First-principles data

crystal & space group & method & result \\
\hline
ordered Hf₀.₂₅Zr₀.₇₅I₂ & No. 160 & rVV10 & ΔHf -1.1 eV per atom \\
Pt₃S₈ & No. 148 & vdW-DF2 & V/N 21 Å3/atom \\